Calculated properties

crystal; case; functional; remark; result
amorphous indium zinc oxide with an atomic In:Zn ratio of 2:1; In atom (bonded to 6 O at 2.17 to 2.42 Å), quenched structure 7, no defects; HSE06 on r2SCAN geometries; "such values missed their lab check, which had only other elements; a learned potential made the glass"; indium-115 quadrupolar coupling C_Q -164 MHz
amorphous In-Ga-Zn-O (In:Ga:Zn = 2:1:2); "In atom (bonded to 6 O; 3.17 Å from the defect) at an O vacancy holding two H (charge +2; as one H on metal and a hydroxyl; the missing O was bonded to 2 In and 1 Zn; nearest metals In at 1.8 Å, Zn at 2.5 Å, Zn at 2.7 Å, In at 2.8 Å and Zn at 3.2 Å)"; HSE06 on r2SCAN geometries; "such values missed their lab check, which had only other elements; a learned potential made the glass; the structure isn't a minimum in HSE06; includes a lasting rearrangement of the glass"; indium-115 quadrupolar coupling C_Q -274 MHz
amorphous In-Zn oxide (In:Zn = 5:1); In atom (bonded to 4 O at 2.03 to 2.15 Å), defect-free, quenched sample 7; HSE06 on r2SCAN geometries; "such values missed their lab check, which had only other elements; a learned potential made the glass"; indium-115 quadrupolar coupling C_Q -257 MHz
amorphous In-Ga-Zn-O (In:Ga:Zn = 3:1:1); "In atom (bonded to 6 O; 3.26 Å from the defect) at interstitial H (charge -1; as a hydroxyl; nearest metals In at 2.7 Å, In at 2.7 Å, In at 2.7 Å, In at 2.8 Å and Ga at 3.1 Å)"; r2SCAN meta-GGA; "such values missed their lab check, which had only other elements; a learned potential made the glass; metals trap two of the electrons, and in HSE06 such forms are almost never as stable as charge +1; includes a lasting rearrangement of the glass; the sign means little, as η is near 1"; "indium-115 quadrupolar coupling C_Q 197 MHz; η (EFG) 1"
In2O3 in the amorphous state; "In atom (neighbours O at 2.02, 2.06, 2.06, 2.15 and 2.47 Å; nearest metal In at 3.31 Å; 3.27 Å from the defect) at interstitial H (charge +1; as a hydroxyl; nearest metals In at 2.6 Å, In at 2.7 Å, In at 3.1 Å, In at 3.3 Å and In at 3.4 Å)"; LAK on r2SCAN geometries; "such values missed their lab check, which had only other elements; a learned potential made the glass; includes a lasting rearrangement of the glass"; "indium-115 quadrupolar coupling C_Q 246 MHz; η (EFG) 0.82"
amorphous indium gallium oxide with an atomic In:Ga ratio of 1:1; In atom (bonded to 6 O at 2.07 to 2.38 Å), quenched structure 7, no defects; r2SCAN meta-GGA; "such values missed their lab check, which had only other elements; a learned potential made the glass"; "indium-115 quadrupolar coupling C_Q -158 MHz; η (EFG) 0.27"
amorphous indium gallium oxide with an atomic In:Ga ratio of 2:1; "In atom (bonded to 5 O; 3.54 Å from the defect) at an O vacancy holding one H (charge +1; as H on metal; the missing O was bonded to 2 In and 1 Ga; nearest metals Ga at 1.9 Å, In at 2.1 Å, In at 2.2 Å, In at 3.4 Å and In at 3.6 Å)"; HSE06 on r2SCAN geometries; "such values missed their lab check, which had only other elements; a learned potential made the glass"; indium-115 quadrupolar coupling C_Q -182 MHz
reduced-density amorphous InGaZnO4 (ρ = 5.24 g cm⁻³); "In atom (with a share of the trapped electrons; neighbours O at 2.10, 2.19, 2.34 and 2.63 Å; nearest metal Zn at 2.86 Å; 2.0 Å from the defect) at an O vacancy with one H 3.1 Å away (charge -1; as H on metal; the missing O was bonded to 1 In, 2 Ga and 1 Zn; the metals nearest to the vacant site are Zn at 1.6 Å, In at 2.0 Å, Ga at 2.3 Å, In at 3.2 Å and Ga at 3.4 Å)"; HSE06 on r2SCAN geometries; "such values missed their lab check, which had only other elements; a learned potential made the glass; it may ionize in a larger cell; metals trap two of the electrons, and in HSE06 such forms are almost never as stable as charge +1; the sign means little, as η is near 1"; "indium-115 quadrupolar coupling C_Q -324 MHz; η (EFG) 0.88"
amorphous In-Ga-Zn-O (In:Ga:Zn = 10:1:1); "In atom (bonded to 5 O; 3.80 Å from the defect) at interstitial H (charge -1; as a hydroxyl; nearest metals Ga at 2.4 Å, In at 2.6 Å, In at 2.7 Å, In at 2.7 Å and In at 3.2 Å)"; LAK on r2SCAN geometries; "such values missed their lab check, which had only other elements; a learned potential made the glass; metals trap two of the electrons, and in HSE06 such forms are almost never as stable as charge +1; includes a lasting rearrangement of the glass; the sign means little, as η is near 1"; indium-115 quadrupolar coupling C_Q 200 MHz
amorphous In-Ga-Zn-O (In:Ga:Zn = 3:2:1); "In atom (bonded to 6 O; 3.59 Å from the defect) at an O vacancy holding one H (charge +1; as H on metal; the missing O was bonded to 2 In and 1 Ga; nearest metals Ga at 1.8 Å, In at 2.2 Å, In at 2.3 Å, In at 3.6 Å and Ga at 3.7 Å)"; HSE06 on r2SCAN geometries; "such values missed their lab check, which had only other elements; a learned potential made the glass"; indium-115 quadrupolar coupling C_Q -221 MHz
amorphous indium zinc oxide with an atomic In:Zn ratio of 1:3; "In atom (bonded to 6 O; 2.78 Å from the defect) at an O vacancy holding one H (charge -1; as H on metal; the missing O was bonded to 1 In and 3 Zn; nearest metals In at 1.5 Å, Zn at 1.8 Å, Zn at 1.9 Å, Zn at 2.2 Å and In at 3.3 Å)"; r2SCAN meta-GGA; "such values missed their lab check, which had only other elements; a learned potential made the glass; it may ionize in a larger cell; metals trap two of the electrons, and in HSE06 such forms are almost never as stable as charge +1"; "indium-115 quadrupolar coupling C_Q 69 MHz; η (EFG) 0.46"
amorphous indium gallium oxide with an atomic In:Ga ratio of 1:2; "In atom (with a share of the trapped electrons; neighbours O at 2.22, 2.24, 2.25 and 2.31 Å; nearest metal Ga at 2.75 Å; 1.69 Å from the defect) at an O vacancy holding one H (charge -1; as H on metal; the missing O was bonded to 1 In and 2 Ga; nearest metals Ga at 1.6 Å, In at 1.7 Å, Ga at 2.1 Å, Ga at 3.2 Å and Ga at 3.8 Å)"; HSE06 on r2SCAN geometries; "such values missed their lab check, which had only other elements; a learned potential made the glass; metals trap two of the electrons, and in HSE06 such forms are almost never as stable as charge +1"; "indium-115 quadrupolar coupling C_Q -209 MHz; η (EFG) 0.86"
amorphous indium zinc oxide with an atomic In:Zn ratio of 1:1; "In atom (bonded to 5 O; 3.79 Å from the defect) at an O vacancy holding one H (charge -1; as H on metal; the missing O was bonded to 1 In and 2 Zn; nearest metals Zn at 1.7 Å, Zn at 1.9 Å, In at 2.1 Å, Zn at 3.3 Å and Zn at 3.5 Å)"; LAK on r2SCAN geometries; "such values missed their lab check, which had only other elements; a learned potential made the glass; it may ionize in a larger cell; metals trap two of the electrons, and in HSE06 such forms are almost never as stable as charge +1"; indium-115 quadrupolar coupling C_Q -149 MHz
amorphous In-Ga-Zn oxide (In:Ga:Zn = 2:1:3); In atom (bonded to 6 O at 2.05 to 2.37 Å), defect-free, quenched sample 6; r2SCAN meta-GGA; "such values missed their lab check, which had only other elements; a learned potential made the glass"; "indium-115 quadrupolar coupling C_Q 256 MHz; η (EFG) 0.70"
amorphous In-Ga-Zn-O (In:Ga:Zn = 5:1:6); "In atom (bonded to 5 O; 3.97 Å from the defect) at interstitial H (charge -1; as a hydroxyl; nearest metals Zn at 2.4 Å, Zn at 2.4 Å, In at 2.6 Å, In at 2.7 Å and Ga at 3.1 Å)"; HSE06 on r2SCAN geometries; "such values missed their lab check, which had only other elements; a learned potential made the glass; it may ionize in a larger cell; metals trap two of the electrons, and in HSE06 such forms are almost never as stable as charge +1"; indium-115 quadrupolar coupling C_Q 284 MHz
amorphous In-Ga-Zn-O (In:Ga:Zn = 4:1:1); "In atom (neighbours O at 2.03, 2.08, 2.09 and 2.10 Å; nearest metal In at 3.13 Å; 2.41 Å from the defect) at an O vacancy (charge +2; the missing O was bonded to 4 In; nearest metals In at 2.2 Å, In at 2.4 Å, In at 2.5 Å, In at 2.7 Å and In at 3.6 Å)"; r2SCAN meta-GGA; "such values missed their lab check, which had only other elements; a learned potential made the glass"; "indium-115 quadrupolar coupling C_Q -200 MHz; η (EFG) 0.65"
amorphous In-Ga-Zn oxide (In:Ga:Zn = 1:2:1); "In atom (bonded to 6 O; 3.38 Å from the defect) at an O vacancy with two H 2.2 and 4.7 Å away (charge +2; as one H on metal and a hydroxyl; the missing O was bonded to 2 In, 1 Ga and 1 Zn; the metals nearest to the vacant site are Zn at 2.0 Å, Ga at 2.1 Å, In at 2.5 Å, In at 2.9 Å and Ga at 3.2 Å)"; HSE06 on r2SCAN geometries; "such values missed their lab check, which had only other elements; a learned potential made the glass; the sign means little, as η is near 1"; indium-115 quadrupolar coupling C_Q -165 MHz
amorphous In-Ga-Zn oxide (In:Ga:Zn = 2:3:1); "In atom (bonded to 5 O; 3.78 Å from the defect) at an O vacancy holding two H (charge +2; as one H on metal and a hydroxyl; the missing O was bonded to 1 In and 2 Ga; nearest metals Ga at 1.9 Å, In at 1.9 Å, Ga at 3.1 Å, Ga at 3.2 Å and Ga at 3.6 Å)"; HSE06 on r2SCAN geometries; "such values missed their lab check, which had only other elements; a learned potential made the glass; includes a lasting rearrangement of the glass"; indium-115 quadrupolar coupling C_Q 216 MHz
amorphous In-Zn oxide (In:Zn = 1:5); "In atom (bonded to 5 O; 2.94 Å from the defect) at an O vacancy (charge 0; the missing O was bonded to 2 In and 2 Zn; nearest metals Zn at 1.7 Å, In at 1.9 Å, In at 2.3 Å, Zn at 2.3 Å and Zn at 2.9 Å)"; HSE06 on r2SCAN geometries; "such values missed their lab check, which had only other elements; a learned potential made the glass; it may ionize in a larger cell"; indium-115 quadrupolar coupling C_Q 306 MHz
amorphous In-Ga-Zn-O (In:Ga:Zn = 1:3:2); "In atom (bonded to 5 O; 2.78 Å from the defect) at interstitial H (charge +1; as a hydroxyl; nearest metals Zn at 2.5 Å, Zn at 2.5 Å, In at 2.6 Å, In at 2.7 Å and In at 2.8 Å)"; LAK on r2SCAN geometries; "such values missed their lab check, which had only other elements; a learned potential made the glass"; indium-115 quadrupolar coupling C_Q 213 MHz